| compound | case | method | remark | log10 of the uptake rate on Si3N4 over that on SiO2 (250 °C) |
|---|---|---|---|---|
| amorphous Si3N4 bearing 4.3 NH2 and 4.3 NH nm⁻² compared with amorphous SiO2 bearing 4.1 OH nm⁻² | initial uptake of MoCl5 after the inhibitor (dimethylamino)trimethylsilane (100 Pa; a layer with a one-molecule gap in each cell wherever it stays), p_precursor = 10 Pa | transition-state theory on r2SCAN+rVV10 (no better than guessing on published processes) | this method missed its lab check on sticking probabilities; first steps on ideal surfaces, not a film's selectivity; one patch of a glass that a learned potential made; the slab has a lower form; this approach missed its lab check on selectivity | 6.2 |